Calculated properties

Boltzmann equation in PET-MAD, on a structure that the potential relaxed and DFT didn't predicts that Ti3NiC [Cmcm] (temperature: 300) (remark: without scattering by electrons; metallic, and in good metals electrons carry most of the heat; the lattice part leaves out scattering by electrons, so may be too high) has a lattice thermal conductivity along the b axis at 300 K from the Boltzmann transport equation with a machine-learning potential of 8.52 W m⁻¹ K⁻¹ and a c-axis κ_lat at 300 K from Boltzmann transport with a machine-learned force field of 13.16 W m⁻¹ K⁻¹.

Boltzmann equation in PET-MAD, on a structure that the potential relaxed and DFT didn't predicts that MgPd8 [I4/mmm, tetragonal] (temperature: 300) (remark: without scattering by electrons; metallic, and in good metals electrons carry most of the heat; the lattice part leaves out scattering by electrons, so may be too high) has a lattice thermal conductivity along the b axis at 300 K from the Boltzmann transport equation with a machine-learning potential of 4.70 W m⁻¹ K⁻¹ and a c-axis κ_lat at 300 K from Boltzmann transport with a machine-learned force field of 5.53 W m⁻¹ K⁻¹.